* a-SiO2 (4.1 OH/nm²), reaction O-H* + Ru(EtCp)2 → O-Ru(EtCp)* + EtCpH (Ru(EtCp)2 = bis(ethylcyclopentadienyl)ruthenium) at a full inhibitor layer of (diethylamino)trimethylsilane (bound by SiMe3(NEt2) + H* → SiC3H9* + C4H11N; 2.8 per nm²), less one molecule per cell,, 1.45 nm² supercell, gas pressure 10 Pa: transition-state theory on HSE06-D3(BJ)//r2SCAN+rVV10 (remark: not checked against measurements; one patch of a glass that a learned potential made; the slab has a lower form; with estimated vibrations) log10 of the rate coefficient for desorption of the gaseous product in s⁻¹ at 250 °C 12.1